Computed values

Compound	System	Functional	Remark	Thermochemical threshold energy at 0 K [eV]
process e⁻ + SiF(OH)2 → SiF(OH) + OH⁻ (dissociative attachment, gas phase)	-	PBE0-D3(BJ)//ωB97X-D3(BJ)	not checked against measurements	1.85
gas-phase dissociative electron attachment e⁻ + BMe2(OSiH3) → BMe2⁻ + SiH3O	-	CCSD(T)//ωB97X-D3(BJ)	not checked against measurements	6.32
gas-phase dissociative electron attachment e⁻ + SnMeCl3 → SnCl3 + CH3⁻	-	CCSD(T)//ωB97X-D3(BJ)	not checked against measurements	2.91
Zn(OH)⁺ formation from gas-phase ZnCl(OH) (e⁻ + ZnCl(OH) → Zn(OH)⁺ + Cl + 2e⁻)	-	ωB97M-V//ωB97X-D3(BJ)	not checked against measurements	13.14
gas-phase dissociative electron attachment e⁻ + SiHMe2 → SiMe2 + H⁻	-	B2GP-PLYP-D3(BJ)//ωB97X-D3(BJ)	not checked against measurements	2.30
reaction CF3I(g) + e⁻ → CF2I⁻(g) + F(g)	-	B2GP-PLYP-D3(BJ)//ωB97X-D3(BJ)	not checked against measurements	2.64
the gas-phase dissociative electron attachment e⁻ + Et2O → CH3CHOCH2CH3 + H⁻	parent molecule: diethyl ether	ωB97M-V//ωB97X-D3(BJ)	not checked against measurements	3.22
the gas-phase dissociative ionization e⁻ + BH2(AsH3) → BH(AsH3)⁺ (rearranged) + H + 2 e⁻	-	r2SCAN-D4//ωB97X-D3(BJ)	not checked against measurements; the neutral has a lower form	10.66
gas-phase dissociative ionization e⁻ + ZrCl3(dmp) → ZrCl2(dmp) + Cl⁺ + 2 e⁻	dmp: 3-dimethylaminopropyl	r2SCAN-D4//ωB97X-D3(BJ)	not checked against measurements	17.97
neutral loss of OH on electron ionization of gaseous GeH3(OH) (products: GeH3⁺ + OH + 2 e⁻)	-	B2GP-PLYP-D3(BJ)//ωB97X-D3(BJ)	not checked against measurements	12.14
the gas-phase dissociative ionization e⁻ + InMeF(dmp) → InMe(dmp) + F⁺ + 2 e⁻	dmp: 3-dimethylaminopropyl	PBE0-D3(BJ)//ωB97X-D3(BJ)	not checked against measurements	22.73
gas-phase dissociative electron attachment e⁻ + Mo(C2Me2)(CO)4 → Mo(C2Me2)(CO)3⁻ + CO	C2Me2: 2-butyne	r2SCAN-D4//ωB97X-D3(BJ)	not checked against measurements	-0.09